First-principles data

We ran r2SCAN on monoclinic MgCa2TeO6 [C2/m] and found that its formation energy is -2.5 eV/atom.

We ran r2SCAN on orthorhombic GaAu4Mg [Cmmm] and found that its formation energy is -0.3 eV/atom.

We ran r2SCAN+rVV10 on La2AgGaSe5 [Cmc21] and found that its formation energy is -1.5 eV/atom.

We ran r2SCAN+rVV10 on hexagonal LaBaS2 [P6_3/mmc] and found that its formation energy is -2.4 eV/atom.

When tetragonal Fe5MnSc2B2 [P4/mbm] is calculated with r2SCAN, the formation energy is -0.2 eV/atom.

We ran r2SCAN on orthorhombic In2Ir2La5 [Cmce] and found that its formation energy is -0.6 eV/atom.

When tetragonal Sn2Sb [I4/mmm] is calculated with r2SCAN+rVV10, the formation energy is 0.2 eV/atom.

When orthorhombic PtBa4 [Cmce] is calculated with r2SCAN+rVV10, the formation energy is -0.4 eV/atom.

When trigonal GaFeAg2O4 [P-3m1] is calculated with r2SCAN+U, the formation energy is -1.3 eV/atom.

We ran r2SCAN+rVV10 on rhombohedral ordered In0.5Ga2.5As2 [R3m] and found that its formation energy is -0.3 eV/atom.

We ran r2SCAN on Ca4Pd2PtAg [R-3m] and found that its formation energy is -0.7 eV/atom.

When trigonal PuAgTlBr6 [P-31c] is calculated with r2SCAN+rVV10, the formation energy is -1.2 eV/atom.